C on O's site with added H near the interface of amorphous Al2O3 on β-Ga2O3(-201), depth 0.8 Å in β-Ga₂O₃ (from interface 1); HSE06 (remark: one site in one model; a metastable level; the passivant doesn't stay bonded at the defect; includes a wider rearrangement of the stack; this method missed its lab check); (+4/+3) charge transition level above the VBM of β-Ga₂O₃ 2.09 eV; (+3/+2) charge transition level above the VBM of β-Ga₂O₃ 3.87 eV
interstitial H near the amorphous SiO₂/β-Ga₂O₃(010) interface, on the a-SiO₂ side, 1.6 Å from interface 2, bonds: 1 O at charge +1, 1 Ga at charge -1; r²SCAN (remark: one site in one model; a metastable level in HSE06; includes a wider rearrangement of the stack; the H stays a proton, with its electrons on the stack's own atoms; its depth differs with its charge; the same calculation in HSE06 missed its lab check); (0/-1) charge transition level above the VBM of β-Ga₂O₃ 1.40 eV